First-principles data

Compound & Case & Method & Remark & Result \\
\hline
rutile TiO2 with 2 Ti replaced by Al and 1 oxygen vacancy in a supercell of 16 formula units & lowest arrangement found, (101) film at -1% biaxial strain, space group P1, the ideal rutile cell's axes & PBEsol on r²SCAN+rVV10 geometries & not checked against measurements; the rutile cell can't hold a distortion that may lower it; for one orientation of the dopants & mean Born effective charge of Al along a 3.92 e; mean Born effective charge of Al along b 3.91 e; mean Born effective charge of Al along c 3.47 e; mean Born effective charge of Ti along a 5.58 e; mean Born effective charge of Ti along b 5.54 e; mean Born effective charge of Ti along c 7.09 e \\
rutile-structured TiO2 with 1 aluminum substituted for titanium and 1 interstitially incorporated hydrogen per 8 formula units & lowest arrangement found, (110) film at -2% biaxial strain, space group P1, the ideal rutile cell's axes a ≤ b & PBEsol on r²SCAN+rVV10 geometries & not checked against measurements & mean Born effective charge of Al along a 3.54 e; mean Born effective charge of Al along b 3.51 e; mean Born effective charge of Al along c 3.82 e; mean Born effective charge of Ti along a 5.57 e; mean Born effective charge of Ti along b 5.80 e; mean Born effective charge of Ti along c 6.82 e \\
CaTiO3 (perovskite, 8 f.u.) with 1 Al-for-Ti and 1 Ta-for-Ti substitutions & lowest arrangement found, stress-free, space group P-1, pseudocubic axes a ≤ b ≤ c & PBEsol on r²SCAN+rVV10 geometries & not checked against measurements & mean Born effective charge of Al along a 3.92 e; mean Born effective charge of Al along b 3.88 e; mean Born effective charge of Al along c 3.93 e; mean Born effective charge of Ta along a 7.70 e; mean Born effective charge of Ta along b 7.64 e; mean Born effective charge of Ta along c 7.81 e \\
rutile TiO2 with 1 Al for Ti and 1 F for O in 8 formula units & lowest arrangement found, (101) film clamped to the lattice of IrO2, space group P1, the ideal rutile cell's axes & PBEsol on r²SCAN+rVV10 geometries & not checked against measurements; for one orientation of the dopants & mean Born effective charge of Al along a 3.64 e; mean Born effective charge of Al along b 3.54 e; mean Born effective charge of Al along c 3.85 e; mean Born effective charge of Ti along a 5.95 e; mean Born effective charge of Ti along b 5.69 e; mean Born effective charge of Ti along c 6.90 e \\
rutile TiO2 with 1 Al for Ti and 1 interstitial H in 8 formula units & lowest arrangement found, (101) film clamped to the lattice of IrO2, space group P1, the ideal rutile cell's axes & PBEsol on r²SCAN+rVV10 geometries & not checked against measurements; for one orientation of the dopants & mean Born effective charge of Al along a 3.57 e; mean Born effective charge of Al along b 3.53 e; mean Born effective charge of Al along c 3.88 e; mean Born effective charge of Ti along a 6.08 e; mean Born effective charge of Ti along b 5.65 e; mean Born effective charge of Ti along c 6.95 e \\
rutile TiO2 with 1 Al for Ti and 1 F for O in 8 formula units & lowest arrangement found, (110) film at -2% biaxial strain, space group Cm, the ideal rutile cell's axes a ≤ b & PBEsol on r²SCAN+rVV10 geometries & not checked against measurements & mean Born effective charge of Al along a 3.56 e; mean Born effective charge of Al along b 3.56 e; mean Born effective charge of Al along c 3.79 e; mean Born effective charge of Ti along a 5.64 e; mean Born effective charge of Ti along b 5.64 e; mean Born effective charge of Ti along c 6.78 e \\
rutile TiO2 with 2 Ti replaced by Al and 1 oxygen vacancy in a supercell of 8 formula units & lowest arrangement found, (101) film at +2% biaxial strain, space group P1, the ideal rutile cell's axes & PBEsol on r²SCAN+rVV10 geometries & not checked against measurements & mean Born effective charge of Al along a 3.43 e; mean Born effective charge of Al along b 3.47 e; mean Born effective charge of Al along c 3.54 e; mean Born effective charge of Ti along a 4.97 e; mean Born effective charge of Ti along b 5.02 e; mean Born effective charge of Ti along c 6.35 e \\